Simulation summary

DFT (r2SCAN) gives hexagonal TiNb5 (P-6m2, no. 187) (remark: doubtful: the cell and its end members may not have kept one structure) a mixing energy relative to Ti and Nb in the P6/mmm structure of 12.01 meV/atom.
HISS predicts that hexagonal Ti5Nb (P6/mmm, no. 191) (remark: doubtful: the cell and its end members may not have kept one structure) has a mixing energy relative to Ti and Nb in the P6/mmm structure of 32.81 meV/atom.
SCAN predicts that hexagonal TiNb2 (P63/mmc, no. 194) (remark: doubtful: the cell and its end members may not have kept one structure) has a mixing energy relative to Ti and Nb in the P6/mmm structure of -1.120 meV/atom.